Simulation summary

Within DFT-PBE, Vac$_{\mathrm{Sn}}^{×}$ in magnesium tin nitride (MgSnN$_{2}$) in P-6m2 (32-site supercell, all Δμ = 0 relative to the elemental phases) is found to have a formation energy of 6.2 eV.

Within rev-vdW-DF2, the (001) facet of ordered Hf$_{0.5}$Zr$_{0.5}$N in Pmmn (16.5-Å-thick slab) is found to have a work function Φ of 3.5 eV.

Within DFT-PBEsol, the (100) surface of tetragonal BaNi2As2 in I4/mmm (8.2 Å film) is found to have a γ$_{surf}$ of 0.8 J m-2.

Si5CGe4 in Imm2 was studied in DFT-PBEsol, where its enthalpy of formation equals 0.1 eV atom⁻¹.

A sheet of ordered BiSbSe$_{0.5}$Te$_{2.5}$ in Pm (1-layer slab) was studied in rVV10 (remark: doubtful), where its ionization energy equals 5.2 eV.

Within DFT-PBEsol, the (010) surface of BaNCSCl in P21/m (4.6 Å film) is found to have an ionization energy of 6.5 eV.

Within DFT-PBE, ordered In$_{1.5}$Al$_{0.5}$O$_{3}$ in Cm is found to have a mean In–neighbor distance (4 nearest neighbors) of 2.112 Å.

Within SevenNet-0 (machine-learned potential), CoAgSi$_{4}$ in R-3m (remark: doubtful: it relaxed to a cell whose proportions differ from the given one's by over 8%) is found to have a V/N of 15 Å3/atom.

Rb$_{2}$AgSbI$_{6}$ in P4/mmm was studied in DFT-PBEsol, where its enthalpy of formation equals -0.9 eV atom⁻¹.

Within DFT-PBEsol, V$_{2}$MnGaO$_{6}$ in R3 is found to have an enthalpy of formation of -2.1 eV atom⁻¹.

Within DFT-PBEsol, ordered Sc$_{0.8}$Ga$_{0.2}$N in C2/m is found to have a V/N of 11 Å3/atom.

Within PW91, the (001) facet of α-cristobalite silicon(IV) oxide (8.8-Å-thick slab) is found to have a conduction band minimum below the vacuum level of 4.5 eV. Measurements on SiO2 (phase not stated) find an electron affinity of 0.9 eV.

NiCuSb2 in P-3m1 was studied in DFT (r2SCAN), where its electronic DOS in a window of about ±0.4 eV centered on the Fermi energy equals 0.365 states/eV per atom.

B$_{\mathrm{C}}$ (site 2 of 3) in Ti$_{8}$C$_{5}$ in R-3m (1 out of 10) was studied in DFT-PBEsol (remark: doubtful: it includes the strain energy of another functional's geometry), where its substitution energy E$_{sub}$ equals 1.2 eV.

Within r2SCAN+D3(BJ), B$_{\mathrm{N}}$ (next to 3 Hf and 3 Nb) in ordered Hf$_{0.75}$Zr$_{0.25}$NbN$_{2}$ in P-6m2 (1 out of 16) is found to have an electronic DOS in a window of about ±0.4 eV centered on the Fermi energy of 0.357 states/eV per atom.

Sn$_{\mathrm{Al}}$ in wurtzite aluminum monophosphide (25% Sn doping) was studied in DFT (LDA), where its lattice parameter along the a axis equals 3.872 Å, its lattice parameter c equals 6.662 Å, its average bond length at the dopant site (4 nearest neighbors) equals 2.595 Å and its ΔV$_{atom}$/V$_{atom}$ equals 7.615 %.